Calculated properties

r2SCAN meta-GGA gives hexagonal B4 Nb1 Sc1 [P6/mmm, no. 191] a r2SCAN electron-phonon resistivity at 300 K in the lowest-resistivity direction of 7.08 micro-ohm cm, a resistivity ratio of the least conductive to the most conductive direction at the r2SCAN level of 1.74, a phonon-limited electrical resistivity at 77 K from the Ziman formula of 0.37 micro-ohm cm, a r2SCAN phonon-limited TCR at 300 K of 0.526 % per K, a Drude relaxation time at 300 K (r2SCAN) of 30.2 fs and an intraband plasma energy at the r2SCAN level of 4.43 eV.
r2SCAN meta-GGA gives cubic Be2 Cu1 Ni1 [Fm-3m, no. 225] a r2SCAN electron-phonon resistivity at 300 K in the lowest-resistivity direction of 5.26 micro-ohm cm, a resistivity ratio of the least conductive to the most conductive direction at the r2SCAN level of 1.00, a Ziman resistivity ρe-ph at T = 77 K (r²SCAN) of 0.59 micro-ohm cm, a r2SCAN phonon-limited TCR at 300 K of 0.412 % per K, a Drude relaxation time at 300 K (r2SCAN) of 12.7 fs and an intraband plasma energy at the r2SCAN level of 8.56 eV.
r2SCAN meta-GGA gives tetragonal Cd1 Dy2 Ge2 [P4/mbm, no. 127] a r2SCAN electron-phonon resistivity at 300 K in the lowest-resistivity direction of 34.57 micro-ohm cm, a resistivity ratio of the least conductive to the most conductive direction at the r2SCAN level of 1.31, a Ziman resistivity ρe-ph at T = 77 K (r²SCAN) of 7.47 micro-ohm cm, a r2SCAN phonon-limited TCR at 300 K of 0.352 % per K, a Drude relaxation time at 300 K (r2SCAN) of 13.3 fs and an intraband plasma energy at the r2SCAN level of 3.00 eV.
r2SCAN meta-GGA predicts that tetragonal H1 Mo1 V2 [I-4m2, no. 119] has a r2SCAN electron-phonon resistivity at 300 K in the lowest-resistivity direction of 12.38 micro-ohm cm, a resistivity ratio of the least conductive to the most conductive direction at the r2SCAN level of 1.88, a Ziman resistivity ρe-ph at T = 77 K (r²SCAN) of 1.37 micro-ohm cm, a r2SCAN phonon-limited TCR at 300 K of 0.397 % per K, a Drude relaxation time at 300 K (r2SCAN) of 16.1 fs and an intraband plasma energy at the r2SCAN level of 4.55 eV.
r2SCAN meta-GGA gives rhombohedral B4 C3 Ti5 [R-3m, no. 166] a r2SCAN electron-phonon resistivity at 300 K in the lowest-resistivity direction of 10.05 micro-ohm cm.
r2SCAN meta-GGA gives PtSc6N4 [I4/mmm] a r2SCAN electron-phonon resistivity at 300 K in the lowest-resistivity direction of 18.95 micro-ohm cm, a resistivity ratio of the least conductive to the most conductive direction at the r2SCAN level of 12.10, a Ziman resistivity ρe-ph at T = 77 K (r²SCAN) of 4.29 micro-ohm cm, a r2SCAN phonon-limited TCR at 300 K of 0.393 % per K, a Drude scattering time τ at 300 K of 12.5 fs and an intraband plasma energy at the r2SCAN level of 3.79 eV.
r2SCAN meta-GGA gives hexagonal B2 C1 Hf2 [P6_3/mmc, no. 194] a r2SCAN electron-phonon resistivity at 300 K in the lowest-resistivity direction of 7.26 micro-ohm cm, a resistivity ratio of the least conductive to the most conductive direction at the r2SCAN level of 1.46, a Ziman resistivity ρe-ph at T = 77 K (r²SCAN) of 0.76 micro-ohm cm, a phonon-limited temperature coefficient of resistivity α (300 K) of 0.498 % per K, a Drude relaxation time at 300 K (r2SCAN) of 34.3 fs and an intraband plasma energy at the r2SCAN level of 3.94 eV.
r2SCAN meta-GGA gives tetragonal Au1 Hf1 Ir2 Mg2 [P4/mmm, no. 123] a r2SCAN electron-phonon resistivity at 300 K in the lowest-resistivity direction of 4.48 micro-ohm cm, a resistivity ratio of the least conductive to the most conductive direction at the r2SCAN level of 3.96, a Ziman resistivity ρe-ph at T = 77 K (r²SCAN) of 1.86 micro-ohm cm, a r2SCAN phonon-limited TCR at 300 K of 0.347 % per K, a Drude relaxation time at 300 K (r2SCAN) of 18.3 fs and an intraband plasma energy at the r2SCAN level of 5.48 eV.
r2SCAN meta-GGA predicts that rhombohedral Al2 Y2 Zn15 [R-3m, no. 166] has a r2SCAN electron-phonon resistivity at 300 K in the lowest-resistivity direction of 11.68 micro-ohm cm, a resistivity ratio of the least conductive to the most conductive direction at the r2SCAN level of 1.50, a Ziman resistivity ρe-ph at T = 77 K (r²SCAN) of 2.48 micro-ohm cm, a r2SCAN phonon-limited TCR at 300 K of 0.359 % per K, a Drude scattering time τ at 300 K of 17.7 fs and an intraband plasma energy at the r2SCAN level of 4.30 eV.
r2SCAN meta-GGA predicts that trigonal C1 Hf6 N1 [P-31c, no. 163] has a r2SCAN electron-phonon resistivity at 300 K in the lowest-resistivity direction of 137.42 micro-ohm cm.
r2SCAN meta-GGA predicts that trigonal Ge1 Nb2 Ta2 V7 [P-3m1, no. 164] has a r2SCAN electron-phonon resistivity at 300 K in the lowest-resistivity direction of 101.29 micro-ohm cm, a resistivity ratio of the least conductive to the most conductive direction at the r2SCAN level of 1.28, a Ziman resistivity ρe-ph at T = 77 K (r²SCAN) of 13.60 micro-ohm cm, a r2SCAN phonon-limited TCR at 300 K of 0.379 % per K, a Drude relaxation time at 300 K (r2SCAN) of 6.9 fs and an intraband plasma energy at the r2SCAN level of 2.55 eV.
r2SCAN meta-GGA predicts that orthorhombic B4 Tb1 V1 [Cmmm, no. 65] has a r2SCAN electron-phonon resistivity at 300 K in the lowest-resistivity direction of 24.70 micro-ohm cm, a resistivity ratio of the least conductive to the most conductive direction at the r2SCAN level of 1.39, a Ziman resistivity ρe-ph at T = 77 K (r²SCAN) of 2.14 micro-ohm cm, a phonon-limited temperature coefficient of resistivity α (300 K) of 0.479 % per K, a Drude relaxation time at 300 K (r2SCAN) of 31.2 fs and an intraband plasma energy at the r2SCAN level of 2.28 eV.
r2SCAN meta-GGA predicts that trigonal C1 N2 Ti3 [P-3m1, no. 164] has a r2SCAN electron-phonon resistivity at 300 K in the lowest-resistivity direction of 15.75 micro-ohm cm, a resistivity ratio of the least conductive to the most conductive direction at the r2SCAN level of 1.09, a Ziman resistivity ρe-ph at T = 77 K (r²SCAN) of 0.98 micro-ohm cm, a phonon-limited temperature coefficient of resistivity α (300 K) of 0.465 % per K, a Drude relaxation time at 300 K (r2SCAN) of 6.7 fs and an intraband plasma energy at the r2SCAN level of 6.62 eV.
r2SCAN meta-GGA predicts that L21 ScNi2Sn has a r2SCAN electron-phonon resistivity at 300 K in the lowest-resistivity direction of 42.13 micro-ohm cm, a resistivity ratio of the least conductive to the most conductive direction at the r2SCAN level of 1.00, a Ziman resistivity ρe-ph at T = 77 K (r²SCAN) of 8.34 micro-ohm cm, a r2SCAN phonon-limited TCR at 300 K of 0.347 % per K, a Drude relaxation time at 300 K (r2SCAN) of 7.4 fs and an intraband plasma energy at the r2SCAN level of 3.95 eV.
r2SCAN meta-GGA gives tetragonal Bi1 Mg3 Sm1 [P4/nmm, no. 129] a r2SCAN electron-phonon resistivity at 300 K in the lowest-resistivity direction of 21.89 micro-ohm cm, a resistivity ratio of the least conductive to the most conductive direction at the r2SCAN level of 3.54, a Ziman resistivity ρe-ph at T = 77 K (r²SCAN) of 5.30 micro-ohm cm, a r2SCAN phonon-limited TCR at 300 K of 0.354 % per K, a Drude relaxation time at 300 K (r2SCAN) of 9.6 fs and an intraband plasma energy at the r2SCAN level of 4.21 eV.
r2SCAN meta-GGA gives rhombohedral B4 C1 O1 Sc4 [R3m, no. 160] a r2SCAN electron-phonon resistivity at 300 K in the lowest-resistivity direction of 21.46 micro-ohm cm, a resistivity ratio of the least conductive to the most conductive direction at the r2SCAN level of 2.80, a Ziman resistivity ρe-ph at T = 77 K (r²SCAN) of 0.89 micro-ohm cm, a r2SCAN phonon-limited TCR at 300 K of 0.518 % per K, a Drude relaxation time at 300 K (r2SCAN) of 15.3 fs and an intraband plasma energy at the r2SCAN level of 3.42 eV.
r2SCAN meta-GGA gives tetragonal Au1 B1 Pt2 Sr1 [P4mm, no. 99] a r2SCAN electron-phonon resistivity at 300 K in the lowest-resistivity direction of 9.31 micro-ohm cm, a resistivity ratio of the least conductive to the most conductive direction at the r2SCAN level of 1.04, a Ziman resistivity ρe-ph at T = 77 K (r²SCAN) of 1.63 micro-ohm cm, a r2SCAN phonon-limited TCR at 300 K of 0.383 % per K, a Drude scattering time τ at 300 K of 39.5 fs and an intraband plasma energy at the r2SCAN level of 3.62 eV.
r2SCAN meta-GGA gives hexagonal B2 C2 O1 Ti4 [P6_3/mmc, no. 194] a r2SCAN electron-phonon resistivity at 300 K in the lowest-resistivity direction of 27.89 micro-ohm cm.
r2SCAN meta-GGA gives hexagonal B8 Ti3 Zr1 [P6/mmm, no. 191] a r2SCAN electron-phonon resistivity at 300 K in the lowest-resistivity direction of 5.92 micro-ohm cm, a resistivity ratio of the least conductive to the most conductive direction at the r2SCAN level of 1.50, a Ziman resistivity ρe-ph at T = 77 K (r²SCAN) of 0.22 micro-ohm cm, a r2SCAN phonon-limited TCR at 300 K of 0.543 % per K, a Drude relaxation time at 300 K (r2SCAN) of 49.8 fs and an intraband plasma energy at the r2SCAN level of 3.84 eV.
r2SCAN meta-GGA predicts that monoclinic Ga1 Pd8 Pt2 [C2/m, no. 12] has a r2SCAN electron-phonon resistivity at 300 K in the lowest-resistivity direction of 20.97 micro-ohm cm.
r2SCAN meta-GGA predicts that tetragonal Ca1 Pt3 Si1 [P4mm, no. 99] has a r2SCAN electron-phonon resistivity at 300 K in the lowest-resistivity direction of 6.52 micro-ohm cm, a resistivity ratio of the least conductive to the most conductive direction at the r2SCAN level of 1.37, a Ziman resistivity ρe-ph at T = 77 K (r²SCAN) of 1.43 micro-ohm cm, a r2SCAN phonon-limited TCR at 300 K of 0.363 % per K, a Drude scattering time τ at 300 K of 33.1 fs and an intraband plasma energy at the r2SCAN level of 4.31 eV.
r2SCAN meta-GGA predicts that Y2Zn17 [R-3m] has a r2SCAN electron-phonon resistivity at 300 K in the lowest-resistivity direction of 15.53 micro-ohm cm, a resistivity ratio of the least conductive to the most conductive direction at the r2SCAN level of 1.14, a Ziman resistivity ρe-ph at T = 77 K (r²SCAN) of 2.95 micro-ohm cm, a r2SCAN phonon-limited TCR at 300 K of 0.354 % per K, a Drude scattering time τ at 300 K of 14.6 fs and an intraband plasma energy at the r2SCAN level of 4.46 eV.
r2SCAN meta-GGA predicts that skutterudite NiP3 has a r2SCAN electron-phonon resistivity at 300 K in the lowest-resistivity direction of 66.43 micro-ohm cm, a resistivity ratio of the least conductive to the most conductive direction at the r2SCAN level of 1.00, a Ziman resistivity ρe-ph at T = 77 K (r²SCAN) of 3.96 micro-ohm cm, a r2SCAN phonon-limited TCR at 300 K of 0.448 % per K, a Drude relaxation time at 300 K (r2SCAN) of 10.0 fs and an intraband plasma energy at the r2SCAN level of 2.72 eV.
r2SCAN meta-GGA predicts that tetragonal Ag1 Bi2 Sm1 [P4/nmm, no. 129] has a r2SCAN electron-phonon resistivity at 300 K in the lowest-resistivity direction of 17.20 micro-ohm cm, a resistivity ratio of the least conductive to the most conductive direction at the r2SCAN level of 3.47, a Ziman resistivity ρe-ph at T = 77 K (r²SCAN) of 4.93 micro-ohm cm, a r2SCAN phonon-limited TCR at 300 K of 0.341 % per K, a Drude relaxation time at 300 K (r2SCAN) of 9.4 fs and an intraband plasma energy at the r2SCAN level of 4.80 eV.